First-principles data

Crystal  Case  Theory  Spin population on Mo
[MoO(SO4)(OH)(H2O)3](aq)  distorted octahedral, doublet, ligand bound by 1 sulfuryl O; ligand, in any protonation state: sulfate  ωB97M-V/SMD//B3LYP-D4 with no outer waters  0.98